Calculated properties

At the DFT-HSE06 level, S substituting for Sb in Ba2HgSbBi [Cmc21] (1 in 6) (remark: doubtful) shows a substitutional energy of -1.35 eV.

According to rVV10, ReSeTe [#2] has a K0 of 48 GPa.

According to DFT-r2SCAN, Na substituting for Al in purple plague (AuAl2) [Fm-3m] (12.5% Na) has an a-axis length of 6.086 angstrom, a doped-site bond distance d_avg, averaged over the 4 nearest neighbours of 2.740 angstrom and a volumetric strain based on volume per atom of 3.824 %.

At the DFT-HSE06 level, AlCo2Si [#225] shows an average DOS within approximately ±0.2 eV of the Fermi level of 0.198 states/eV per atom, a spin polarization ratio near the Fermi energy of 26.66 % and a maximum spin magnetic moment on a single atom of 0.930 Bohr magnetons.

At the Stillinger-Weber (force field) level, ordered Zn0.75Cd0.25Se0.125Te0.875 [#25] shows a mean atomic volume of 28.9 Å³/atom.

According to DFT-PBEsol, Cu substituting for Au (next to 3 Au and 4 In) in Au3Bi3In4 [#156] (1 out of 9) has a substitutional energy of 0.37 eV.

According to DFT-r2SCAN, a neutral Fe-on-Al antisite (8-fold site) in Fe2AlSi [Pm-3m] (32-atom cell) has an average DOS within approximately ±0.4 eV of the Fermi level of 0.682 states/eV per atom, a spin polarization ratio near the Fermi energy of -26.62 %, a total spin moment ms of the cell of 5.825 Bohr magnetons and a maximum spin magnetic moment on a single atom of 2.657 Bohr magnetons.

According to DFT-PBEsol, Hf substituting for Sc (next to 8 Sc and 4 Y) in Sc3Y2 [#139] (1 out of 15) has an a-axis length of 3.351 angstrom, a c-axis length of 23.35 angstrom, a doped-site bond distance d_avg, averaged over the 12 nearest neighbours of 3.251 angstrom and a volumetric strain based on volume per atom of -0.636 %.

According to DFT-r2SCAN, a neutral Sb-on-As antisite (site 3 of 3) in Ga7As5Sb2 [Imm2] (28-atom cell, from the pure elements) has an E_form of 0.53 eV.

At the PBEsol+U level, H substituting for O (next to 1 Fe and 1 Hf) in Fe2HfO6Pb [#38] (H doping level: 16.7%) (remark: not the ground state) shows a calculated maximum gap around the Fermi energy of 1.840 eV and a calculated gap between the highest occupied and lowest unoccupied levels of 1.840 eV.

According to TM, GaInS2Se(0 1 0) [#8] (5.7 Å thick) has a calculated band gap of 1.89 eV.

At the DFT-r2SCAN level, MgRhZnZr [#216] shows an a-axis length of 6.456 angstrom.

At the DFT-HSE06 level, Mg substituting for Ba in Ba2LaTaO6 [R-3] (12.5% Mg) shows a calculated maximum gap around the Fermi energy of 5.238 eV and a calculated gap between the highest occupied and lowest unoccupied levels of 5.238 eV.

According to DFT-HSE06, a neutral As-on-P antisite defect (site 1 of 3) in ordered NbAs0.25P0.75 [#7] (supercell of 32 atoms) has a calculated maximum gap around the Fermi energy of 0.251 eV.

At the DFT-PBEsol level, a (100) film of Ca2Ir2In (about 10 Å thick (on the ordered crystal's own axes), with Y for the outermost Ca) shows an average DOS within approximately ±0.2 eV of the Fermi level of 0.516 states/eV per atom.

At the DFT-PBEsol level, Cd substituting for Si (10-fold site) in pentatantalum trisilicide [#69] (1 out of 12) shows an average DOS within approximately ±0.4 eV of the Fermi level of 0.326 states/eV per atom.

According to DFT-r2SCAN, a neutral Mn vacancy defect in MnO4Ti [#13] (supercell of 24 atoms) (remark: not the ground state) has a total spin moment ms of the cell of 5 Bohr magnetons and a maximum spin magnetic moment on a single atom of 2.491 Bohr magnetons.

At the DFT (LDA) level, Cl substituting for Se (site 2 of 4) in a sheet of ordered Hf0.5Zr0.25Ti0.25Se2 (1 out of 16) shows an electron work function of 5.37 eV.

According to r²SCAN+SOC, C3Si2Ta(1 1 0) [#36] (14.7 Å thick) has a calculated band gap of 0.00 eV.

At the r²SCAN+rVV10 level, vanadium substituting for Ti in a sheet of HfTe6Ti2 (1 out of 8) (remark: doubtful: the moment doesn't fit the electron count, so bands are partly filled on this k-mesh) shows a total spin moment ms of the cell of 2.694 Bohr magnetons and a maximum spin magnetic moment on a single atom of 2.261 Bohr magnetons.

At the r²SCAN+SOC level, neutral interstitial H in L10 IrTa (supercell of 32 atoms) shows an average DOS within approximately ±0.4 eV of the Fermi level of 0.705 states/eV per atom.

At the PET-MAD-S 1.6 (machine-learned potential) level, a neutral Ta-on-Nb antisite in Ta4Nb [I4/m] (25-atom cell, Nb-rich) shows an E_form of 0.03 eV.

At the DFT-PBEsol level, As2Ga5InN3P [#8] shows an average DOS within approximately ±0.4 eV of the Fermi level of 0.149 states/eV per atom and an excess enthalpy over a mechanical mixture of P31m In6N3PAs2 and P31m Ga6N3PAs2 of 61.91 meV/atom.

According to PET-OMat-S (machine-learned potential), Nb substituting for Ti in NiTi [#62] (1 out of 16) has a substitutional energy of 0.58 eV.